formula & system & functional & remark & additional specific resistance due to the solute [fΩ m²] & specific resistance [fΩ m²] & mean reflection coefficient for electrons [%] & Landauer G/A [×10¹⁵ S/m²] \\
\hline
Co at the (20-21)[1-210] symmetric tilt grain boundary in hcp Ru & substituting for Ru, 1.39 solute atoms per nm² & PBEsol + Landauer transport & the same calculation in r2SCAN missed its lab check on pure metals' clean boundaries; what a magnetic solute adds depends strongly on the functional; the functionals differ on the solute's moment; may not be converged; its magnetic state is unsure & 0.016 & 0.488 & 42.2 & 0.8640 \\
Mo at the Σ11 (113)[1-10] symmetric tilt grain boundary in fcc Cu & substituting for Cu, 3.14 solute atoms per nm² & PBEsol + Landauer transport & the same calculation in r2SCAN missed its lab check on pure metals' clean boundaries; what a magnetic solute adds depends strongly on the functional; the functionals differ on the solute's moment; may not be converged; its magnetic state is unsure & 0.895 & 0.961 & 52.2 & 0.5431 \\
W at the Σ3 (110) twist grain boundary in bcc Mo & substituting for Mo, 2.37 solute atoms per nm² & PBEsol + Landauer transport & the same calculation in r2SCAN missed its lab check on pure metals' clean boundaries; the solute hardly binds there; the solute's site lies off the boundary plane; may not be converged & 0.005 & 0.746 & 47.2 & 0.6327 \\
Cl substituting for Al at the Σ3 (112)[1-10] symmetric tilt grain boundary in CsCl-type RuAl & 2.29 solute atoms per nm² & LAK + Landauer transport & the same calculation in r2SCAN missed its lab check on pure metals' clean boundaries; may not be converged & 0.36 & 1.06 & 59.1 & 0.5589 \\